Computed values

With HSE06, we obtain for Li2ZnSnTe4 (#121) a calculated direct band gap of 1.42 eV, a calculated band gap including spin-orbit coupling of 1.12 eV, a ρ_calc of 4.72 g/cm^3 and a signed distance to the hull of all other phases (positive above) of 11 meV/atom.
With r2SCAN, we obtain for Ba4P (Fdd2) a compression modulus of 13 GPa.
With r2SCAN+rVV10, we obtain for In2Sn3Bi2 (#58) a spin polarization of the current (negative for minority spin) of 0.00 %, a square root of the Fermi-surface average of v_F² of 7.83 10⁵ m/s, a lowest plasma frequency ω_p along any direction of 4.03 eV, a resistivity–mean free path product of 15.9 10⁻¹⁶ Ω m², a minimum ρλ over the transport axes of 11.2 10⁻¹⁶ Ω m² and a worst-axis ρλ product of 23.0 10⁻¹⁶ Ω m².
Calculations on Pb2EuI6 (P-31m) (temperature: 300) with r2SCAN+rVV10 (remark: without scattering by spins) yield a highest principal lattice thermal conductivity (LTC) at 300 K from an r2SCAN phonon BTE calculation of 0.84 W/(m·K), an average lattice thermal conductivity κ_L at 300 K without isotope scattering (Boltzmann transport equation, r2SCAN) of 0.68 W/(m·K), an a-axis lattice thermal conductivity at 300 K (r2SCAN, phonon BTE) of 0.84 W/(m·K), a component of the lattice thermal conductivity tensor along b at 300 K (DFT-r2SCAN, BTE) of 0.84 W/(m·K) and a lattice thermal conductivity κ_L in the c direction at 300 K from the phonon BTE with the r2SCAN functional of 0.36 W/(m·K).
Calculations on YMgCo2Ni2 (#44) with r2SCAN yield a ρ_calc of 6.74 g/cm^3, a signed distance to the hull of all other phases (positive above) of 29 meV/atom, an atomisation energy per atom of 4.29 eV/atom and a density of states at the Fermi energy of 0.43 per eV per atom.
With Meep, on r2SCAN, we obtain for YZnSi (P63/mmc) a wire-grid extinction ratio (ER) at λ = 248 nm of 30.1 dB and a wire-grid polarizer transmittance at 248 nm of 47 %.
With r2SCAN+rVV10, we obtain for Sr5Bi2O2 (P4/mmm) a highest principal lattice thermal conductivity (LTC) at 300 K from an r2SCAN phonon BTE calculation of 2.61 W/(m·K).
With r2SCANh, we obtain for calcium selenogallate (#70) a high-frequency dielectric constant ε_∞ of 5.90, a wavenumber of the lowest optical phonon at the Γ point of 39 1/cm and a maximum phonon frequency ω_max at Γ (with NAC) of 300 1/cm.
With r2SCAN+rVV10, we obtain for CuHg2AlTe4 (Pmn21) a highest principal lattice thermal conductivity (LTC) at 300 K from an r2SCAN phonon BTE calculation of 1.32 W/(m·K) and a lattice thermal conductivity relative to bulk for a grain size of 50 nm at 300 K (dispersion-corrected r2SCAN) of 56.4 %.
Calculations on SrMo2O2(P2O7)2 (#14) with HSE06 yield a thermal-conductivity-weighted median phonon mean free path at 300 K from HSE06 BTE calculations of 18.6 nm and a HSE06-BTE ratio of four-phonon to total scattering for heat-conducting modes at T = 300 K of 20.3 %.
Calculations on Ag2ZnIn2S5 (#8) with derived from AMSET without the carriers' screening of phonons (r2SCAN's bands fitted to HSE06's, with spin-orbit coupling), and from the phonons' Boltzmann equation (r2SCAN) yield a peak n-type ZT at 900 K with the lattice thermal conductivity scaled from 300 K of 0.71.
Calculations on ZnBe3Te4 (P-43m) with perturbation theory (r2SCAN) yield a clamped-ion permittivity ε_∞ used for AMSET transport calculations of 7.1.